DFT results

Formula, Case, Functional, Remark, Result
amorphous oxide with a metal composition of In:Ga:Zn = 3:1:2, "Ga atom (bonded to 5 O; 2.98 Å from the defect) at interstitial H (charge -1; as a hydroxyl; nearest metals Zn at 2.2 Å, In at 2.4 Å, In at 2.6 Å, In at 2.7 Å and Ga at 3.0 Å)", r2SCAN meta-GGA, "such values missed their lab check; a learned potential made the glass; metals trap two of the electrons, and in HSE06 such forms are almost never as stable as charge +1", quadrupole coupling C_Q of ⁷¹Ga -21.8 MHz; field-gradient asymmetry η 0.39
amorphous oxide with a metal composition of In:Ga:Zn = 3:2:1, "Ga atom (bonded to 4 O; to 5 O without the defect; 2.41 Å from the defect) at an O vacancy (charge 0; the missing O was bonded to 2 In and 2 Ga; nearest metals In at 2.1 Å, In at 2.1 Å, Ga at 2.1 Å, Ga at 2.4 Å and In at 3.5 Å)", LAK on r2SCAN geometries, such values missed their lab check; a learned potential made the glass, quadrupole coupling C_Q of ⁷¹Ga 27.8 MHz
amorphous oxide with a metal composition of In:Ga:Zn = 2:2:1, "Ga atom (neighbours O at 1.80, 1.83, 1.87 and 1.93 Å; nearest metal Ga at 3.05 Å; 2.4 Å from the defect) at interstitial H (charge +1; as a hydroxyl; nearest metals Ga at 2.4 Å, Zn at 2.6 Å, In at 2.7 Å, Ga at 2.8 Å and In at 2.9 Å)", HSE06 on r2SCAN geometries, "such values missed their lab check; a learned potential made the glass; the sign means little, as η is near 1", quadrupole coupling C_Q of ⁷¹Ga 21.0 MHz; field-gradient asymmetry η 0.92
low-density a-InGaZnO4 model with ρ = 5.24 g·cm⁻³, "Ga atom (bonded to 4 O; 3.65 Å from the defect) at interstitial H (charge -1; as H on metal; nearest metals Zn at 1.7 Å, Zn at 1.8 Å, Zn at 3.5 Å, Ga at 3.6 Å and In at 3.7 Å)", HSE06 on r2SCAN geometries, such values missed their lab check; a learned potential made the glass; usually not the lowest form at this charge; includes a lasting rearrangement of the glass, quadrupole coupling C_Q of ⁷¹Ga 10.3 MHz
a-Ga2O3, "Ga atom (bonded to 5 O at 1.85 to 2.24 Å), melt-quench model no. 3, without defects", HSE06 on r2SCAN geometries, "such values missed their lab check; a learned potential made the glass; the sign means little, as η is near 1", quadrupole coupling C_Q of ⁷¹Ga -16.5 MHz
amorphous oxide with a metal composition of In:Ga:Zn = 4:1:1, "Ga atom (bonded to 5 O; 3.96 Å from the defect) at an O vacancy (charge +2; the missing O was bonded to 2 In and 2 Zn; nearest metals In at 2.0 Å, Zn at 2.4 Å, In at 2.7 Å, Zn at 2.8 Å and In at 3.4 Å)", LAK on r2SCAN geometries, "such values missed their lab check; a learned potential made the glass; includes a lasting rearrangement of the glass; the sign means little, as η is near 1", quadrupole coupling C_Q of ⁷¹Ga 6.5 MHz
amorphous In-Ga-Zn oxide (In:Ga:Zn = 1:3:2), "Ga atom (with a share of the trapped electrons; neighbours O at 1.90, 1.91 and 1.95 Å; nearest metal Zn at 2.36 Å; 3.81 Å from the defect) at an O vacancy holding one H (charge -1; as H on metal; the missing O was bonded to 2 In, 1 Ga and 1 Zn; nearest metals Ga at 1.8 Å, In at 1.9 Å, Zn at 2.6 Å, In at 3.0 Å and Ga at 3.6 Å)", LAK on r2SCAN geometries, "such values missed their lab check; a learned potential made the glass; it may ionize in a larger cell; metals trap two of the electrons, and in HSE06 such forms are almost never as stable as charge +1", quadrupole coupling C_Q of ⁷¹Ga -23.5 MHz; field-gradient asymmetry η 0.81
amorphous oxide with a metal composition of In:Ga:Zn = 1:2:1, "Ga atom (bonded to 4 O; 3.42 Å from the defect) at an O vacancy holding two H (charge 0; as two H on metals; the missing O was bonded to 1 Ga and 3 Zn; nearest metals Zn at 1.7 Å, Zn at 1.9 Å, Zn at 1.9 Å, Ga at 2.4 Å and In at 3.5 Å)", LAK on r2SCAN geometries, such values missed their lab check; a learned potential made the glass; includes a lasting rearrangement of the glass, quadrupole coupling C_Q of ⁷¹Ga 13.3 MHz
amorphous oxide with a metal composition of In:Ga:Zn = 1:4:1, "Ga atom (bonded to 4 O; 3.79 Å from the defect) at an O vacancy (charge +2; the missing O was bonded to 3 Ga; nearest metals Ga at 2.0 Å, Ga at 2.1 Å, Ga at 2.2 Å, Ga at 2.9 Å and Ga at 3.5 Å)", r2SCAN meta-GGA, "such values missed their lab check; a learned potential made the glass; includes a lasting rearrangement of the glass; the sign means little, as η is near 1", quadrupole coupling C_Q of ⁷¹Ga 14.2 MHz; field-gradient asymmetry η 1
amorphous oxide with a metal composition of In:Ga:Zn = 3:1:1, "Ga atom (bonded to 4 O; 3.99 Å from the defect) at an O vacancy (charge +2; the missing O was bonded to 1 In and 3 Zn; nearest metals Zn at 2.2 Å, Zn at 2.6 Å, In at 2.7 Å, Zn at 2.7 Å and Zn at 3.3 Å)", r2SCAN meta-GGA, such values missed their lab check; a learned potential made the glass, quadrupole coupling C_Q of ⁷¹Ga -18.8 MHz; field-gradient asymmetry η 0.75
amorphous indium-gallium oxide (1:2 In:Ga), "Ga atom (bonded to 5 O at 1.87 to 2.11 Å), melt-quench model no. 1, without defects", LAK on r2SCAN geometries, such values missed their lab check; a learned potential made the glass, quadrupole coupling C_Q of ⁷¹Ga 14.2 MHz
amorphous oxide with a metal composition of In:Ga:Zn = 4:2:3, "Ga atom (bonded to 4 O at 1.84 to 1.96 Å), melt-quench model no. 5, without defects", r2SCAN with semicore states, such values missed their lab check; a learned potential made the glass, quadrupole coupling C_Q of ⁷¹Ga 15.2 MHz
amorphous oxide with a metal composition of In:Ga:Zn = 1:1:2, "Ga atom (bonded to 4 O; 3.26 Å from the defect) at interstitial H (charge -1; as H on metal; nearest metals Zn at 1.7 Å, In at 1.9 Å, Zn at 3.2 Å, Ga at 3.3 Å and Ga at 3.3 Å)", r2SCAN meta-GGA, "such values missed their lab check; a learned potential made the glass; usually not the lowest form at this charge; the sign means little, as η is near 1", quadrupole coupling C_Q of ⁷¹Ga 14.0 MHz; field-gradient asymmetry η 0.96
amorphous indium-gallium oxide (3:1 In:Ga), "Ga atom (bonded to 4 O; to 5 O without the defect; 3.62 Å from the defect) at an O vacancy (charge 0; the missing O was bonded to 4 In; nearest metals In at 1.8 Å, In at 2.2 Å, In at 2.3 Å, In at 2.4 Å and Ga at 3.6 Å)", r2SCAN meta-GGA, such values missed their lab check; a learned potential made the glass, quadrupole coupling C_Q of ⁷¹Ga 18.5 MHz; field-gradient asymmetry η 0.22
amorphous In-Ga-Zn oxide (In:Ga:Zn = 2:1:2), "Ga atom (bonded to 5 O; 3.35 Å from the defect) at an O vacancy (charge 0; the missing O was bonded to 1 In and 2 Ga; nearest metals Ga at 1.2 Å, In at 1.9 Å, Ga at 2.1 Å, Ga at 3.3 Å and Zn at 3.4 Å)", HSE06 on r2SCAN geometries, "such values missed their lab check; a learned potential made the glass; it may ionize in a larger cell; the sign means little, as η is near 1", quadrupole coupling C_Q of ⁷¹Ga -15.5 MHz
amorphous oxide with a metal composition of In:Ga:Zn = 2:1:1, "Ga atom (bonded to 4 O; 2.73 Å from the defect) at an O vacancy (charge +2; the missing O was bonded to 2 In and 1 Zn; nearest metals In at 2.5 Å, In at 2.5 Å, Zn at 2.6 Å, Ga at 2.7 Å and Ga at 3.4 Å)", LAK on r2SCAN geometries, such values missed their lab check; a learned potential made the glass, quadrupole coupling C_Q of ⁷¹Ga 21.6 MHz
amorphous indium-gallium oxide (1:5 In:Ga), "Ga atom (bonded to 4 O; 3.72 Å from the defect) at an O vacancy (charge +2; the missing O was bonded to 4 Ga; nearest metals Ga at 2.2 Å, Ga at 2.2 Å, Ga at 2.5 Å, Ga at 2.7 Å and Ga at 3.5 Å)", LAK on r2SCAN geometries, such values missed their lab check; a learned potential made the glass, quadrupole coupling C_Q of ⁷¹Ga -15.7 MHz
amorphous oxide with a metal composition of In:Ga:Zn = 2:3:1, "Ga atom (with a share of the trapped electrons; neighbours O at 1.92, 1.92, 1.96 and 2.02 Å; nearest metal Ga at 2.65 Å; 2.22 Å from the defect) at an O vacancy holding one H (charge -1; as H on metal; the missing O was bonded to 1 In and 2 Ga; nearest metals Ga at 2.0 Å, In at 2.1 Å, Ga at 2.2 Å, Ga at 2.6 Å and Ga at 3.4 Å)", r2SCAN meta-GGA, "such values missed their lab check; a learned potential made the glass; it may ionize in a larger cell; metals trap two of the electrons, and in HSE06 such forms are almost never as stable as charge +1", quadrupole coupling C_Q of ⁷¹Ga 16.2 MHz; field-gradient asymmetry η 0.20
amorphous indium-gallium oxide (2:1 In:Ga), "Ga atom (bonded to 4 O at 1.80 to 1.89 Å) (the lower in coupling of 2 such), melt-quench model no. 1, without defects", r2SCAN with semicore states, "such values missed their lab check; a learned potential made the glass; the sign means little, as η is near 1", quadrupole coupling C_Q of ⁷¹Ga 19.8 MHz
amorphous In-Ga-Zn oxide (In:Ga:Zn = 1:1:4), "Ga atom (bonded to 4 O; 3.73 Å from the defect) at an O vacancy holding two H (charge +2; as one H on metal and a hydroxyl; the missing O was bonded to 4 Zn; nearest metals Zn at 2.0 Å, Zn at 2.3 Å, Zn at 2.3 Å, Zn at 2.3 Å and Zn at 3.5 Å)", HSE06 on r2SCAN geometries, such values missed their lab check; a learned potential made the glass, quadrupole coupling C_Q of ⁷¹Ga 16.9 MHz
amorphous Ga-Zn oxide (Ga:Zn = 5:1), "Ga atom (bonded to 4 O; 3.63 Å from the defect) at an O vacancy holding two H (charge +2; as one H on metal and a hydroxyl; the missing O was bonded to 2 Ga and 2 Zn; nearest metals Ga at 1.8 Å, Zn at 2.2 Å, Ga at 2.3 Å, Zn at 2.5 Å and Ga at 3.2 Å)", HSE06 on r2SCAN geometries, such values missed their lab check; a learned potential made the glass, quadrupole coupling C_Q of ⁷¹Ga 11.5 MHz
amorphous oxide with a metal composition of In:Ga:Zn = 5:1:3, "Ga atom (neighbours O at 1.93, 1.93, 1.99 and 2.03 Å; H at 1.66 Å; nearest metal Zn at 3.12 Å; 1.66 Å from the defect) at an O vacancy holding two H (charge 0; as two H on metals; the missing O was bonded to 3 In and 1 Ga; nearest metals Ga at 1.9 Å, In at 2.3 Å, In at 2.3 Å, In at 2.4 Å and In at 3.5 Å)", LAK on r2SCAN geometries, such values missed their lab check; a learned potential made the glass, quadrupole coupling C_Q of ⁷¹Ga -16.6 MHz; field-gradient asymmetry η 0.65